DFT results

formula, space group, functional, calculated bandgap [eV], measured
TaTeO5, "P1, no. 1", DFT-r2SCAN, 2.64, -
α-KAl(NH2)4, -, DFT-r2SCAN, 3.48, -
Y4Si3S12, R3c, DFT-r2SCAN, 2.48, band gap = 2.5 eV (trigonal)
MgMnSe2, R-3m, DFT-r2SCAN, 1.92, -